We ran PBEsol on CaB2O4 (I4/m, no. 87) and found that its frequency of the lowest Γ-point optical mode (negative values denote imaginary frequencies) is -143.8 cm-1.
We ran rVV10 on C5H8Cl8Ta2O5 (P21/c, no. 14) and found that its frequency of the lowest Γ-point optical mode (negative values denote imaginary frequencies) is 19.83 cm-1.
We ran GFN1-xTB (tight binding) on Ge4Si7C (P3m1) and found that its frequency of the lowest Γ-point optical mode (negative values denote imaginary frequencies) is -42.64 cm-1.
We ran LDA on Fr2AsOF5 (I4mm, no. 107) and found that its frequency of the lowest Γ-point optical mode (negative values denote imaginary frequencies) is 51.11 cm-1, its ε∞ (isotropic average) is 2.406, its n_avg (long-wavelength limit, mean over directions) is 1.551 and its birefringence Δn (ne − no) is 0.000.
We ran MACE-MPA-0 (machine-learned potential) on ScAlO3 (P21/m, no. 11) and found that its frequency of the lowest Γ-point optical mode (negative values denote imaginary frequencies) is 119.2 cm-1.
When RhNiAgAl3 (Amm2, no. 38) is calculated with MACE-MPA-0 (machine-learned potential), the frequency of the lowest Γ-point optical mode (negative values denote imaginary frequencies) is 64.58 cm-1.
We ran SevenNet-0 (machine-learned potential) on Sn2Ge3C (Cm, no. 8) (remark: doubtful: it relaxed to a cell whose proportions differ from the given one's by over 8%) and found that its frequency of the lowest Γ-point optical mode (negative values denote imaginary frequencies) is 49.97 cm-1.
We ran MACE-MPA-0 (machine-learned potential) on Al5NPAs3 (Imm2, no. 44) and found that its frequency of the lowest Γ-point optical mode (negative values denote imaginary frequencies) is 67.27 cm-1.
We ran PBEsol on Nb3Cr2Mo3 (Immm, no. 71) and found that its frequency of the lowest Γ-point optical mode (negative values denote imaginary frequencies) is 110.5 cm-1.
We ran PBEsol on ScSeO (P-1, no. 2) and found that its frequency of the lowest Γ-point optical mode (negative values denote imaginary frequencies) is 86.54 cm-1.
We ran MACE-MPA-0 (machine-learned potential) on Mg2Nb3O8 (C2/m, no. 12) and found that its frequency of the lowest Γ-point optical mode (negative values denote imaginary frequencies) is -25.73 cm-1.
When CoCuAl (P3m1, no. 156) is calculated with r2SCAN, the frequency of the lowest Γ-point optical mode (negative values denote imaginary frequencies) is 70.94 cm-1.